Simulation summary

Q: What does r²SCAN+rVV10 give for BaH2I (Fmmm)?
A: The ΔH_f is -1.07 eV atom⁻¹.

Task: estimate the r2SCAN meta-GGA result for BaAu2GaSi (P4/nmm).
Answer: ΔH_f -0.56 eV atom⁻¹

Q: What does r2SCAN meta-GGA give for Sm4Si2O7S3 (I41/amd)?
A: The ΔH_f is -3.18 eV atom⁻¹.

Task: estimate the r2SCAN meta-GGA result for La3CS2 (Fddd).
Answer: ΔH_f -1.73 eV atom⁻¹

Task: estimate the r2SCAN meta-GGA result for DyCo2Si2 (I4/mmm).
Answer: ΔH_f -0.77 eV atom⁻¹

Q: What does r²SCAN+rVV10 give for BaEuI2Br2 (P2/c)?
A: The ΔH_f is -2.15 eV atom⁻¹.

Q: What does r2SCAN meta-GGA give for YMnAl (Imma)?
A: The ΔH_f is -0.38 eV atom⁻¹.

Q: What does r2SCAN meta-GGA give for CeNbN3 (P21/m)?
A: The ΔH_f is -1.44 eV atom⁻¹.

Q: What does r2SCAN meta-GGA give for Mn3NiPt4 (Cmmm)?
A: The ΔH_f is -0.61 eV atom⁻¹.

Task: estimate the r2SCAN meta-GGA result for Zn3Ga (I4/mmm).
Answer: ΔH_f 0.07 eV atom⁻¹

Task: estimate the r²SCAN+rVV10 result for C16H8Fe3N2O9S2 (P-1).
Answer: ΔH_f -0.42 eV atom⁻¹

Task: estimate the r²SCAN+rVV10 result for Rb2GdErS4 (P-3m1).
Answer: ΔH_f -2.16 eV atom⁻¹

Q: What does r²SCAN+rVV10 give for RbBePaSe4 (P21/m)?
A: The ΔH_f is -1.38 eV atom⁻¹.

Q: What does r2SCAN meta-GGA give for Ca2AgP (P21/m)?
A: The ΔH_f is -0.83 eV atom⁻¹.

Task: estimate the r²SCAN+U result for Na2CuMnCl6 (P1).
Answer: ΔH_f -1.51 eV atom⁻¹

Task: estimate the r2SCAN meta-GGA result for YRhPdGe2 (I-4m2).
Answer: ΔH_f -0.86 eV atom⁻¹